First-principles data

Formula, Space group, System, Theory, Remark, Result
HgZnTe2, Pmn21, -, HSE06, -, computed largest gap near EF 0.874 eV; computed energy gap between occupied and unoccupied states 0.874 eV
Mg₂BiAsO₆, Cmcm, "point defect P_O (3-fold site), doped with 4.17% phosphorus", DD-r²SCANH, doubtful, computed largest gap near EF 3.357 eV